r2SCAN run on F/Si(100) at a coverage of 13.5 atoms/nm² (starting from the clean p(2×2) buckled-dimer surface), one impact of a neutral 25 eV Ne atom, incident along the normal, on a line that passes 0.72 Å from F 1.0 Å above the top and 1.81 Å from Si 0.2 Å below the top, slab at 0 K, at the moment of the greatest force on the projectile (remark: not checked against measurements; one trajectory, not a mean) finished: E_pot relative to the resting slab plus the isolated projectile = 9.46 eV
PBEsol on r2SCAN geometries run on Si0.5Ge0.5(100)-(2×1), with one Cl on each dimer atom, one impact of a neutral 35 eV Ar atom, incident along the normal, aimed at a point 0.1 Å from the highest Si atom, on a line that passes 0.64 Å from Cl 1.9 Å above the top and 0.10 Å from Si at the top, slab at 0 K, at the moment of the greatest force on the projectile (remark: not checked against measurements; one trajectory, not a mean) finished: E_pot relative to the resting slab plus the isolated projectile = 14.65 eV
RPBE on r2SCAN geometries run on low-quartz SiO2(0001) with 9.7 geminal silanols per square nanometre, in which 9.7 OH per square nanometre have been exchanged for F, one impact of a neutral 50 eV Ar atom, incident along the normal, aimed at a point 0.1 Å from the highest Si atom, on a line that passes 0.91 Å from F 1.3 Å above the top and 0.10 Å from Si at the top, slab at 0 K, at the moment of the greatest force on the projectile (remark: not checked against measurements; one trajectory, not a mean) finished: E_pot relative to the resting slab plus the isolated projectile = 15.53 eV
r2SCAN run on unpassivated a-Al2O3, one impact of a neutral 25 eV Ar atom, incident along the normal, on a line that passes 0.79 Å from O 0.6 Å below the top and 0.88 Å from Al 1.2 Å below the top, slab at 0 K, at the moment of the greatest force on the projectile (remark: not checked against measurements; one trajectory, not a mean; a learned potential made the glass) finished: E_pot relative to the resting slab plus the isolated projectile = 13.51 eV